DFT results

| compound | symmetry | system | lab value | functional | remark | result |
|---|---|---|---|---|---|---|
| CClN | Pmmn, #59 | - | - | HSE06+BSE | - | lowest direct exciton binding energy 3.667 eV; lowest dipole-allowed exciton energy 4.588 eV; index of refraction n at a wavelength of 589 nm accounting for electron-hole attraction 1.677 |
| indium orthovanadate (InVO$_4$) | Cmcm, #63 | - | - | HSE06+BSE | - | lowest direct exciton binding energy 1.495 eV; lowest dipole-allowed exciton energy 3.508 eV; index of refraction n at a wavelength of 589 nm accounting for electron-hole attraction 2.034 |
| C$_2$H$_6$O$_2$S | Cmcm, #63 | - | - | HSE06+BSE | - | lowest direct exciton binding energy 2.169 eV; lowest dipole-allowed exciton energy 6.525 eV; index of refraction n at a wavelength of 589 nm accounting for electron-hole attraction 1.627 |
| RaAs2O6 | P-31m | +1.6% uniaxial strain along [1-100] | - | HSE06+BSE | - | lowest direct exciton binding energy 0.716 eV; index of refraction n at a wavelength of 589 nm accounting for electron-hole attraction 1.945 |
| Al$_2$H$_2$FBr$_3$ | P3m1, #156 | - | - | HSE06+BSE | - | lowest direct exciton binding energy 0.693 eV; lowest dipole-allowed exciton energy 2.850 eV; index of refraction n at a wavelength of 589 nm accounting for electron-hole attraction 2.497 |
| hcp argon | - | - | Ar (solid, Fm-3m): exciton binding energy 2.08 eV (20 K, n = 1 exciton, including central cell correction, vacuum ultraviolet reflectance), refractive index 1.29 (at 488 nm, 60 K) | HSE06+BSE | - | lowest direct exciton binding energy 2.433 eV; lowest dipole-allowed exciton energy 7.766 eV; index of refraction n at a wavelength of 589 nm accounting for electron-hole attraction 1.385 |
| PN$_2$Cl$_5$ | P1, #1 | at 1.5 GPa | - | G0W0+BSE | - | lowest direct exciton binding energy 2.614 eV; lowest dipole-allowed exciton energy 5.077 eV; index of refraction n at a wavelength of 589 nm accounting for electron-hole attraction 1.659 |
| hafnium tungstate (HfW$_2$O$_8$) | P$\bar{3}$m1, #164 | +2% biaxial strain in the (0001) plane | - | HSE06+BSE | - | lowest direct exciton binding energy 1.272 eV; lowest dipole-allowed exciton energy 3.989 eV; index of refraction n at a wavelength of 589 nm accounting for electron-hole attraction 2.069 |
| Sr$_2$SnH$_8$ | C2/m, #12 | - | - | G0W0+BSE | - | lowest direct exciton binding energy 0.701 eV; index of refraction n at a wavelength of 589 nm accounting for electron-hole attraction 2.028 |
| C$_{10}$H$_{12}$N$_2$S$_4$ | P$\bar{1}$, #2 | - | - | HSE06+BSE | - | lowest direct exciton binding energy 1.905 eV; lowest dipole-allowed exciton energy 3.084 eV |
| La2AlInO6 | R-3 | on the lattice of La2ScAlO6 | - | G0W0+BSE | doubtful | lowest direct exciton binding energy 0.578 eV; lowest dipole-allowed exciton energy 6.187 eV; photon energy at which the absorption coefficient reaches 10 μm⁻¹ 6.027 eV; reflectance R at λ = 589 nm 12.62 %; index of refraction n for 589 nm light 2.102 |
| calcium pyroniobate (Ca$_2$Nb$_2$O$_7$) | C2/m, #12 | +2% biaxial strain in the (001) plane | unstrained Ca2Nb2O7 (phase not stated): refractive index 2.17 (single crystal, greatest principal value) | HSE06+BSE | - | lowest direct exciton binding energy 1.688 eV; lowest dipole-allowed exciton energy 4.301 eV; index of refraction n at a wavelength of 589 nm accounting for electron-hole attraction 1.973 |
| TlGaF$_6$ | R$\bar{3}$, #148 | - | - | G0W0+BSE | - | lowest direct exciton binding energy 1.062 eV; lowest dipole-allowed exciton energy 6.027 eV; index of refraction n at a wavelength of 589 nm accounting for electron-hole attraction 1.559 |
| oxammite (C$_2$H$_{10}$N$_2$O$_5$) | - | - | - | HSE06+BSE | - | lowest direct exciton binding energy 2.984 eV |
| C$_4$H$_{12}$F$_4$O$_2$Se$_2$Sn$_2$ | P$\bar{1}$, #2 | -1.2% uniaxial strain along [100] | - | HSE06+BSE | - | lowest direct exciton binding energy 1.686 eV; lowest dipole-allowed exciton energy 3.352 eV; index of refraction n at a wavelength of 589 nm accounting for electron-hole attraction 1.936 |
| Sc2GaF9 | P-3m1 | -1.2% uniaxial strain along [0001] | - | HSE06+BSE | - | lowest direct exciton binding energy 2.670 eV; lowest dipole-allowed exciton energy 6.507 eV; index of refraction n at a wavelength of 589 nm accounting for electron-hole attraction 1.510 |